Simulation summary

r2SCAN meta-GGA gives In<sub>2</sub>NaKO<sub>4</sub> (No. 166) a volume of 13 Å³ per atom.
r2SCAN+D4 gives Sb<sub>4</sub>As<sub>2</sub>Te<sub>3</sub> (No. 5) a net magnetic moment of 0.0 μB per atom.
r2SCAN meta-GGA gives AlMo<sub>2</sub>Nb (No. 91) a formation energy of -0.3 eV per atom.
r2SCAN+rVV10 gives CuPt-ordered InGaSb2 (R3m) a net magnetic moment of 0.0 μB per atom.
r2SCANh gives wurtsalt ZrZnN<sub>2</sub> (remark: without LO-TO splitting) a highest zone-center phonon frequency of 699 cm⁻¹.
r2SCAN meta-GGA predicts that VC (P63/mmc) has a net magnetic moment of 0.0 μB per atom.
r2SCAN meta-GGA predicts that Sn<sub>3</sub>InNaGe<sub>2</sub> (No. 18) has a formation energy of -0.1 eV per atom.
r2SCAN+rVV10 predicts that the (10-10) surface of Bi2Sb (P-3m1) has a surface energy of 0.5 J/m².